Within r²SCAN, SrCrFeP2 (space group I-4m2, no. 119) is found to have a stiffness matrix element C13 of 52.98 GPa, a stiffness matrix element C33 of 106.0 GPa, a stiffness matrix element C44 of 43.10 GPa, a max. atomic spin moment ms of 1.983 Bohr magnetons, a Poisson's ratio (Voigt–Reuss–Hill average) of 0.251 and a polycrystalline longitudinal sound velocity of 5.602 km/s. SrZnGe2O6 (space group R-3, no. 148) was studied in HSE, where its stiffness matrix element C13 equals 34.31 GPa, its stiffness matrix element C33 equals 190.4 GPa, its stiffness matrix element C44 equals 26.72 GPa, its Poisson's ratio (Voigt–Reuss–Hill average) equals 0.293, its polycrystalline longitudinal sound velocity equals 6.231 km/s and its transverse acoustic velocity vT in polycrystalline form equals 3.373 km/s. Within r²SCAN, HfPdAu (space group I4mm, no. 107) (at the lattice parameters of HfPdCu) is found to have a stiffness matrix element C13 of 204.6 GPa, a stiffness matrix element C33 of 484.9 GPa, a stiffness matrix element C44 of 102.0 GPa and a Poisson's ratio (Voigt–Reuss–Hill average) of 0.361. W2RuAg (space group P4/mmm) was studied in r²SCAN, where its stiffness matrix element C13 equals 198.2 GPa, its stiffness matrix element C33 equals 408.9 GPa, its stiffness matrix element C44 equals 155.7 GPa and its Poisson's ratio (Voigt–Reuss–Hill average) equals 0.309. CdMoIr2 (space group P4/mmm, no. 123) was studied in GGA-PBEsol, where its stiffness matrix element C13 equals 173.6 GPa, its stiffness matrix element C33 equals 330.3 GPa, its stiffness matrix element C44 equals 118.7 GPa, its Poisson's ratio (Voigt–Reuss–Hill average) equals 0.292, its polycrystalline longitudinal sound velocity equals 4.937 km/s and its transverse acoustic velocity vT in polycrystalline form equals 2.676 km/s. Within r²SCAN, Ni8Zn (space group I4/mmm) is found to have a stiffness matrix element C13 of 166.9 GPa, a stiffness matrix element C33 of 281.2 GPa, a stiffness matrix element C44 of 134.2 GPa, a max. atomic spin moment ms of 0.659 Bohr magnetons, a Poisson's ratio (Voigt–Reuss–Hill average) of 0.299 and a polycrystalline longitudinal sound velocity of 5.998 km/s. Within r²SCAN, CdMnSi (space group P4/nmm, no. 129) (at the lattice parameters of MgMnSi) is found to have a stiffness matrix element C13 of 45.64 GPa, a stiffness matrix element C33 of 183.7 GPa, a stiffness matrix element C44 of 32.45 GPa, a max. atomic spin moment ms of 2.633 Bohr magnetons, a Poisson's ratio (Voigt–Reuss–Hill average) of 0.221 and a polycrystalline longitudinal sound velocity of 4.186 km/s. ScInPbI6 (space group P312, no. 149) was studied in r²SCAN, where its stiffness matrix element C13 equals 9.41 GPa, its stiffness matrix element C33 equals 14.55 GPa, its stiffness matrix element C44 equals 5.95 GPa, its Poisson's ratio (Voigt–Reuss–Hill average) equals 0.344, its polycrystalline longitudinal sound velocity equals 2.073 km/s and its transverse acoustic velocity vT in polycrystalline form equals 1.011 km/s. Within GGA-PBEsol, BaPbO2 (space group P4/mmm, no. 123) is found to have a stiffness matrix element C13 of 53.26 GPa, a stiffness matrix element C33 of 166.3 GPa, a stiffness matrix element C44 of 34.47 GPa, a Poisson's ratio (Voigt–Reuss–Hill average) of 0.303, a polycrystalline longitudinal sound velocity of 4.134 km/s and a transverse acoustic velocity vT in polycrystalline form of 2.197 km/s. Ta2ZnC (space group R-3m, no. 166) was studied in HSE, where its stiffness matrix element C13 equals 104.7 GPa, its stiffness matrix element C33 equals 283.6 GPa, its stiffness matrix element C44 equals 111.9 GPa, its Poisson's ratio (Voigt–Reuss–Hill average) equals 0.275, its polycrystalline longitudinal sound velocity equals 5.048 km/s and its transverse acoustic velocity vT in polycrystalline form equals 2.812 km/s. SrTe3 (space group P-421m) was studied in r²SCAN, where its stiffness matrix element C13 equals 13.48 GPa, its stiffness matrix element C33 equals 55.51 GPa, its stiffness matrix element C44 equals 16.04 GPa, its Poisson's ratio (Voigt–Reuss–Hill average) equals 0.252, its polycrystalline longitudinal sound velocity equals 3.035 km/s and its transverse acoustic velocity vT in polycrystalline form equals 1.747 km/s. Mg2In2S3Te2 (space group P-3m1, no. 164) was studied in rev-vdW-DF2, where its stiffness matrix element C13 equals 13.25 GPa, its stiffness matrix element C33 equals 50.05 GPa, its stiffness matrix element C44 equals 12.56 GPa and its Poisson's ratio (Voigt–Reuss–Hill average) equals 0.279. InGaTe2 (space group P3m1, no. 156) was studied in r2SCAN+D3(BJ), where its stiffness matrix element C13 equals 10.16 GPa, its stiffness matrix element C33 equals 27.66 GPa, its stiffness matrix element C44 equals 7.94 GPa and its Poisson's ratio (Voigt–Reuss–Hill average) equals 0.261. Within DFT-LDA, ZrTe2 (space group R-3m, no. 166) is found to have a stiffness matrix element C13 of 16.56 GPa, a stiffness matrix element C33 of 48.05 GPa, a stiffness matrix element C44 of 5.32 GPa and a Poisson's ratio (Voigt–Reuss–Hill average) of 0.315. Within r²SCAN, AgCdPS4 (space group I-4, no. 82) is found to have a stiffness matrix element C13 of 34.09 GPa, a stiffness matrix element C33 of 49.98 GPa, a stiffness matrix element C44 of 13.41 GPa, a Poisson's ratio (Voigt–Reuss–Hill average) of 0.365, a polycrystalline longitudinal sound velocity of 3.650 km/s and a transverse acoustic velocity vT in polycrystalline form of 1.683 km/s. Within GGA-PBEsol, Mn3Fe2Pt (space group P3m1, no. 156) (remark: not the ground state; doubtful) is found to have a stiffness matrix element C13 of 81.80 GPa, a stiffness matrix element C33 of 426.5 GPa, a stiffness matrix element C44 of 110.2 GPa, a max. atomic spin moment ms of 1.557 Bohr magnetons, a Poisson's ratio (Voigt–Reuss–Hill average) of 0.234 and a polycrystalline longitudinal sound velocity of 5.934 km/s.